First-principles data

Q: What does r2SCANh give for Sn6SiO8 (F-43m)?
A: The calculated minimum direct band gap is 2.62 eV, the calculated SOC-corrected band gap is 2.28 eV, the calculated density is 5.21 g/cm^3 and the decomposition energy (negative if stable) is 73 meV/atom.

Task: estimate the r2SCAN+rVV10 result for monoclinic Ca2ZnSe3 (Cc).
Answer: calculated minimum direct band gap 2.83 eV

Q: What does hybrid DFT (HSE06) give for triclinic La11V4O26 (P-1)?
A: The calculated minimum direct band gap is 0.18 eV.

Q: What does rev-vdW-DF2 give for tetragonal Bi2OSe2 (P4/nmm)?
A: The calculated minimum direct band gap is 0.81 eV.